Calculated properties

Compound, System, Theory, Remark, Binding energy against the free atom (positive if bound) [eV]
single W adatom on α-cristobalite SiO2(101) with 4.9 Si-CH3 per nm², unreacted adsorbed state, HSE06+D3(BJ)//r²SCAN+rVV10, the same calculation in r2SCAN+rVV10 missed its lab check; rests on an intact structure that is metastable against reacting with the surface, 0.44
one adsorbed Ni atom on the bare (100) surface of MgO, unreacted adsorbed state, r²SCAN+rVV10, this method missed its lab check, 1.53
a single Pt adatom on Al(111), unreacted with the surface, RPBE, the same calculation in r2SCAN+rVV10 missed its lab check, 5.63
"a single Ag adatom on Si(111), with one CH3 on each top Si atom", unreacted with the surface, DFT-PBEsol, the same calculation in r2SCAN+rVV10 missed its lab check, 0.14
Rh adatom on single-layer 1T-PtSe2, unreacted adsorbed state, r²SCAN+rVV10, this method missed its lab check, 2.94
"a single Au adatom on TiN(111), with a full layer of O in the places of the next N", unreacted with the surface, RPBE, the same calculation in r2SCAN+rVV10 missed its lab check; rests on an intact structure that is metastable against reacting with the surface; an idealized termination, 0.05
single Re atom adsorbed on W(110), unreacted adsorbed state, RPBE, the same calculation in r2SCAN+rVV10 missed its lab check, 6.25
"a single Ag adatom on bare WC(0001), ending in W", unreacted with the surface, DFT-PBEsol, the same calculation in r2SCAN+rVV10 missed its lab check, 3.02
single Ru adatom on clean Ge(100)-p(2×2) with buckled dimers, surface reaction allowed, HSE06+D3(BJ)//r²SCAN+rVV10, "the same calculation in r2SCAN+rVV10 missed its lab check; an atom lies within the surface; it reacts with the surface, and a lower structure may well be missing; the program warned about an electronic state", 4.00
one adsorbed W atom on the bare (110) surface of RuO2, surface reaction allowed, RPBE, "the same calculation in r2SCAN+rVV10 missed its lab check; it reacts with the surface, and a lower structure may well be missing; the slab's magnetism may be an artefact", 8.63
a single Sb adatom on Cu(111), unreacted with the surface, r²SCAN+rVV10, this method missed its lab check, 3.30
a single Rh adatom on bare C54-TiSi2(001), including any reaction with the surface, r²SCAN+rVV10, "this method missed its lab check; may include a change of the surface itself; it reacts with the surface, and a lower structure may well be missing; the thin slab distorts; the surface is metastable, as it has a lower form", 7.08
single Sn atom adsorbed on Ru(0001), unreacted adsorbed state, DFT-PBEsol, the same calculation in r2SCAN+rVV10 missed its lab check; the program warned about an electronic state, 4.78
"single Ni adatom on hydroxylated α-Al2O3(0001), with 15.3 bridging OH per nm²", unreacted adsorbed state, r²SCAN+rVV10, this method missed its lab check, 1.21
"single Mo adatom on Mo(110), with half a layer of O in threefold hollows (2×1)", surface reaction allowed, DFT-PBEsol, "the same calculation in r2SCAN+rVV10 missed its lab check; it reacts with the surface, and a lower structure may well be missing", 4.86
single Ni atom adsorbed on graphene, unreacted adsorbed state, DFT-PBEsol, the same calculation in r2SCAN+rVV10 missed its lab check, 2.09
single Nb adatom on monolayer h-BN, unreacted adsorbed state, r²SCAN+rVV10, this method missed its lab check, 0.93
"single Rh_ad on clean W2N(001) (β-Mo2N type, tetragonal)", surface reaction allowed, RPBE, "the same calculation in r2SCAN+rVV10 missed its lab check; it reacts with the surface, and a lower structure may well be missing; the surface is metastable, as it has a lower form", 5.19
one adsorbed Pd atom on the bare (10-10) surface of GaN, unreacted adsorbed state, r²SCAN+rVV10, this method missed its lab check, 2.95
single Ag atom adsorbed on Co(0001), unreacted adsorbed state, RPBE, the same calculation in r2SCAN+rVV10 missed its lab check, 1.95
one Mo adatom on bare c-TaN(100) (distorted), unreacted adsorbed state, r²SCAN+rVV10, "this method missed its lab check; rests on an intact structure that is metastable against reacting with the surface; the slab's magnetism may be an artefact; a soft, vacancy-free slab, unlike the real crystal", 2.83
single Al atom adsorbed on Pt(111), unreacted adsorbed state, DFT-PBEsol, the same calculation in r2SCAN+rVV10 missed its lab check, 5.18
Ta adatom on single-layer 1T-HfS2, unreacted adsorbed state, DFT-PBEsol, the same calculation in r2SCAN+rVV10 missed its lab check, 6.35
a single Ti adatom on bare TiC(100), unreacted with the surface, DFT-PBEsol, the same calculation in r2SCAN+rVV10 missed its lab check, 4.55
single Pd adatom on a WSe2 monolayer, unreacted adsorbed state, rev-vdW-DF2, the same calculation in r2SCAN+rVV10 missed its lab check, 1.97
one adsorbed Mo atom on the bare (110) surface of GaAs, surface reaction allowed, HSE06+D3(BJ)//r²SCAN+rVV10, "the same calculation in r2SCAN+rVV10 missed its lab check; it reacts with the surface, and a lower structure may well be missing; the program warned about an electronic state", 2.92
a single Ti adatom on bare ZrN(100), unreacted with the surface, DFT-PBEsol, the same calculation in r2SCAN+rVV10 missed its lab check, 3.85
"single Cu adatom on chlorinated monoclinic HfO2(-111), with 2.3 terminal Cl and 6.9 bridging Cl per nm²", surface reaction allowed, DFT-PBEsol, "the same calculation in r2SCAN+rVV10 missed its lab check; it reacts with the surface, and a lower structure may well be missing", 1.96
"single Ru adatom on a free monolayer of MoS2, with one top S in 16 missing", unreacted adsorbed state, rev-vdW-DF2, the same calculation in r2SCAN+rVV10 missed its lab check, 4.99
"single Cu adatom on bare Si0.5Ge0.5(100), with buckled dimers (p(2×2))", unreacted adsorbed state, HSE06+D3(BJ)//r²SCAN+rVV10, the same calculation in r2SCAN+rVV10 missed its lab check; the program warned about an electronic state, 2.55
one adsorbed Ni atom on the bare (110) surface of InP, surface reaction allowed, DFT-PBEsol, "the same calculation in r2SCAN+rVV10 missed its lab check; an atom lies within the surface; it reacts with the surface, and a lower structure may well be missing", 4.59
a single Ir adatom on bare TaC(100), unreacted with the surface, RPBE, the same calculation in r2SCAN+rVV10 missed its lab check, 4.99